compound & space group & system & functional & magnetic moment [μB per atom] & lab value \\
\hline
rhombohedral LaFeO3 & R-3c, rhombohedral & -1% uniaxial strain along [0001] & r²SCAN & 1.0 & unstrained LaFeO3 (orthorhombic perovskite, Pnma): saturation moment per atom = 0.0088 μB (single crystal, in a saturating field, weak ferromagnetic moment of canted antiferromagnet, bulk) \\